Calculated properties

* In3Al2As4P [Imm2]: DFT (PBE) ΔEf -0.33 eV/atom
* GaBP2 [R3m], Va(P)^0 (next to 3 B and 1 Ga), periodic cell with 28 atoms: DFT (r2SCAN) (remark: doubtful) total spin moment per cell 1 Bohr magnetons
* TiCuAl2(100) surface [Imm2], 6.8 Å thick film: DFT (PBE) density of states within about 0.2 eV of the Fermi energy 0.975 states/eV per atom
* Al2InGa9N12 [P31m]: GFN1-xTB (tight binding) volume 13.1 A^3/atom